Computed values

crystal	space group	system	method	remark	result
LaRh4Ge2	P42/mnm	-	PET-OMAD-S (machine-learned potential)	-	wavenumber of the lowest-lying optical phonon at the Brillouin zone centre (negative if imaginary) 68.08 1/cm
Mg4IrPtAl2	P-6m2	(11-20)-oriented surface, 8.6-Å-thick slab	PET-OMat-S (machine-learned potential)	-	E_surf 1.2 J/m2
Sr3CaAl8	Cm	point defect V_{Al} (q = 0) (site 2 of 4), 36-site supercell, all Δμ = 0 relative to the elemental phases	HSE06 hybrid DFT	doubtful: it includes the strain energy of another functional's geometry	defect formation enthalpy ΔH_f 1.2 eV
SrMgAg	-	(100) film, around 8 Å in thickness, indices relative to the ordered structure's axes, outermost Ag exchanged for Pt	DFT (PBEsol)	-	E_vac − E_F 3.4 eV
VCr2Pd	Ama2	-	SevenNet-l3i5 (machine-learned potential)	-	average volume per atom 13 Å³/atom
K3NaOBr2	I4mm	-	DFT (PBEsol)	-	heat of formation -1.5 eV per atom
CaCu2GeS4	I-42m	(100)-oriented surface, 11.6-Å-thick slab	PET-OMat-S+D3(BJ) (machine-learned potential)	-	E_surf 0.8 J/m2
Ti2NbAl9	C2/m	Ge substituting for Al (site 2 of 5), 1 in 27	r2SCAN meta-GGA	-	cell parameter a 9.381 angstrom; unit-cell edge length b 3.818 angstrom; lattice constant c 11.47 angstrom; avg. dopant–NN distance (12 neighbors) 2.823 angstrom; change in cell volume per atom -0.253 %
Rb2CrH5	P4/mmm	point defect Ni_{Cr}, 1/4 substitution	vdW-DF2	not the ground state	net spin magnetization integrated over the cell 10 μ_B; maximum atom-resolved spin moment 3.034 μ_B
Sc4Ru3Si	P4/mmm	(110) surface, 11.4 Å film	SG4	-	electronic DOS in a window of about ±0.2 eV centered on the Fermi energy 0.624 states/eV per atom
GaPTe2Se2	P1	-	DFT (PBEsol)	-	elastic-constant Debye temperature T_D 171.0 K
W5Ag2	C2/m	(100) surface, 9.2 Å film	HSE06 hybrid DFT	-	electronic DOS in a window of about ±0.2 eV centered on the Fermi energy 0.457 states/eV per atom